Simulation summary

At the GW (G₀W₀@PBE) level, B1 barium selenide (external pressure of 1.5 GPa) shows a calculated minimum direct energy gap of 3.203 eV. Experiment gives BaSe (NaCl type, Fm-3m) at ambient pressure a smallest direct gap of 3.66 eV (single crystal, 2 K, direct gap at X point). According to HSE06, CuAu-ordered AlGaN2 has a calculated minimum direct energy gap of 4.174 eV. At the GFN1-xTB (tight binding) level, GeSi3 in P-4m2 (+1.2% biaxial strain in the (110) plane) (remark: doubtful: the gap is so narrow that the bands may be crossed or inverted) shows a calculated minimum direct energy gap of 0.399 eV. At the GW (G₀W₀@PBEsol) level, BiRbS2 in R-3m shows a calculated minimum direct energy gap of 2.484 eV.